DFT results

r2SCAN run on tetragonal Ca₂F₇K₃ in I4/mmm finished: mass per unit volume = 2.560 g cm⁻³, nearest-neighbor distance averaged over all atoms = 2.331 Å, cell length a = 4.401 Å, c lattice constant = 22.13 Å, ⟨dNN⟩ (Ca site, 6-fold coordination) = 2.206 Å
r2SCAN run on fluorite-type Br₂Sr finished: mass per unit volume = 4.044 g cm⁻³, nearest-neighbor distance averaged over all atoms = 3.207 Å, cell length a = 7.407 Å, mean bond length at the Br site for 4-fold coordination = 3.207 Å; vs expt.: Br2Sr (tetragonal, P4/n): density 4.216 g/cm³ (298 K)
r2SCAN run on monoclinic BrClH₂Na₄O₂ in Pm finished: mass per unit volume = 2.527 g cm⁻³, nearest-neighbor distance averaged over all atoms = 1.857 Å, cell length a = 6.126 Å, b lattice parameter = 3.697 Å, c lattice constant = 7.340 Å, angle β between the conventional lattice vectors a and c = 107.5 degrees
HSE06 run on trigonal Hf₂O₉Pb₃Sn in P3m1 finished: mass per unit volume = 9.675 g cm⁻³, nearest-neighbor distance averaged over all atoms = 2.110 Å, cell length a = 5.829 Å, c lattice constant = 7.241 Å, ⟨dNN⟩ (Sn site, 6-fold coordination) = 2.066 Å
r2SCAN run on tetragonal S₃SeSn₄ in I4/mmm finished: mass per unit volume = 5.342 g cm⁻³, nearest-neighbor distance averaged over all atoms = 2.907 Å, cell length a = 5.870 Å, c lattice constant = 11.73 Å, ⟨dNN⟩ (Sn site, 6-fold coordination) = 2.934 Å
r2SCAN run on orthorhombic AlGaPo₄Sr in I222 finished: mass per unit volume = 6.668 g cm⁻³, nearest-neighbor distance averaged over all atoms = 2.862 Å, cell length a = 6.906 Å, b lattice parameter = 8.553 Å, c lattice constant = 8.603 Å, mean bond length at the Al site for 4-fold coordination = 2.738 Å
r2SCAN run on orthorhombic CuNiSc in Imma finished: mass per unit volume = 6.599 g cm⁻³, nearest-neighbor distance averaged over all atoms = 2.587 Å, cell length a = 4.871 Å, b lattice parameter = 4.990 Å, c lattice constant = 6.924 Å, ⟨dNN⟩ (Sc site, 16-fold coordination) = 2.916 Å
r2SCAN run on rhombohedral Cd₃GaLa₄ in R-3m finished: mass per unit volume = 6.780 g cm⁻³, nearest-neighbor distance averaged over all atoms = 3.293 Å, cell length a = 5.499 Å, c lattice constant = 27.00 Å, ⟨dNN⟩ (Cd site, 8-fold coordination) = 3.399 Å